Simulation summary

Ta2AsPO10 in C2 was studied in r2SCAN, where its mixing energy relative to TaPO5 and TaAsO5 in the C2/c structure equals 4.187 meV per atom.